Computed values

Q: What does optPBE-vdW give for rhombohedral Bi1 Ge2 Sb1 Se6 (space group R3, No. 146)?
A: The energy relative to the composition-weighted average of GeBiSe$_{3}$ and GeSbSe$_{3}$ in their R-3 forms is 0.073 meV/atom.